Computed values

According to DFT-HSE06, TiVSi (P4/nmm, tetragonal) (-1% axial strain in the [100] direction) has a lowest Γ-point phonon frequency excluding acoustic modes (imaginary reported as negative) of 170.0 cm-1.
At the DFT-r2SCAN level, TaNbSi (Fmmm, orthorhombic) shows a lowest Γ-point phonon frequency excluding acoustic modes (imaginary reported as negative) of 115.4 cm-1.
At the DFT-PBEsol level, LiSc2TaO6 (R3, rhombohedral) (+2.25% biaxial strain in (0001), no Poisson relaxation) shows a lowest Γ-point phonon frequency excluding acoustic modes (imaginary reported as negative) of 141.9 cm-1.
At the DFT-r2SCAN level, Mg4InNbO8 (F-43m, cubic) shows a lowest Γ-point phonon frequency excluding acoustic modes (imaginary reported as negative) of 132.5 cm-1, a directionally averaged lattice thermal conductivity κL at 300 K of 11.12 W/mK and a Tr(κL)/3 at 300 K with zero isotopic mass variance of 11.15 W/mK.
According to DFT-r2SCAN, Ba4SbICl4 (Cm) (+1% uniaxial strain along [010]) has a lowest Γ-point phonon frequency excluding acoustic modes (imaginary reported as negative) of 38.28 cm-1, an average high-frequency dielectric constant of 3.851 and a n∞ (orientational average) of 1.962.
According to PET-MAD-S 1.6 (machine-learned potential), In2Al5As5Sb2 (R3m, rhombohedral) has a lowest Γ-point phonon frequency excluding acoustic modes (imaginary reported as negative) of 27.68 cm-1, a directionally averaged lattice thermal conductivity κL at 300 K of 16.26 W/mK, a 300 K lattice thermal conductivity (LTC) transverse to the c axis of 19.45 W/mK, a κL,c(300 K) of 9.894 W/mK and a Tr(κL)/3 at 300 K with zero isotopic mass variance of 16.33 W/mK.
At the DFT-HSE06 level, RhAg4 (I4/m, tetragonal) shows a lowest Γ-point phonon frequency excluding acoustic modes (imaginary reported as negative) of 103.8 cm-1.
At the DFT-PBEsol level, MgYSc2O (P4/mmm, tetragonal) shows a lowest Γ-point phonon frequency excluding acoustic modes (imaginary reported as negative) of 155.2 cm-1, a phonon-induced electrical resistivity parallel to the basal plane at 300 K of 33.60 micro-ohm cm, a phonon-induced electrical resistivity in the c direction at 300 K of 32.27 micro-ohm cm, a λ of 0.259 and an electronic mean free path at T = 300 K of 6.620 nm.
According to DFT-r2SCAN, In6NP2As3 (P3m1) (+2% biaxial strain in the (0001) plane) has a lowest Γ-point phonon frequency excluding acoustic modes (imaginary reported as negative) of 29.70 cm-1.
According to DFT-PBEsol, BaAgSn (Imm2, orthorhombic) has a lowest Γ-point phonon frequency excluding acoustic modes (imaginary reported as negative) of 50.41 cm-1.
At the PET-MAD-S 1.6 (machine-learned potential) level, Ca3In2Ga (Cmmm, orthorhombic) shows a lowest Γ-point phonon frequency excluding acoustic modes (imaginary reported as negative) of 24.04 cm-1.
At the DFT-HSE06 level, LaScS2 (R-3m, rhombohedral) (at the lattice parameters of LaYS2) shows a lowest Γ-point phonon frequency excluding acoustic modes (imaginary reported as negative) of 42.65 cm-1.
According to PET-OMAD-S (machine-learned potential), In3Ga2Al2P7 (I-4m2) (on the lattice of In3Ga2Al2As7) has a lowest Γ-point phonon frequency excluding acoustic modes (imaginary reported as negative) of 46.46 cm-1.
According to PET-OMat-S (machine-learned potential), SrMg5 (P6/mmm, hexagonal) has a lowest Γ-point phonon frequency excluding acoustic modes (imaginary reported as negative) of 41.87 cm-1.
At the DFT-PBEsol level, MgCd2Zn5Se8 (P3m1, trigonal) shows a lowest Γ-point phonon frequency excluding acoustic modes (imaginary reported as negative) of 19.23 cm-1.
At the PET-OMat-S (machine-learned potential) level, KRhF6 (R-3, rhombohedral) (at a pressure of 20 GPa) shows a lowest Γ-point phonon frequency excluding acoustic modes (imaginary reported as negative) of 191.3 cm-1.